At the r2SCAN meta-GGA level, Zr6ZnC4 (Cmcm) shows an unscreened free-carrier plasma energy ħω_p of 2.61 eV, a lowest principal unscreened plasma frequency of 1.82 eV, a lowest bulk plasmon energy of 18.78 eV, a solar-weighted absorptance of an optically thick sample of 52 %, a visible light transmittance of a 10 nm film of 32 % and a spectral width of the indefinite-permittivity range of 0.00 eV.
According to r2SCAN meta-GGA, CaLa2Ni9 (R3m) has a net magnetization of 0.12 T and a spin polarisation at the Fermi level of -36 %.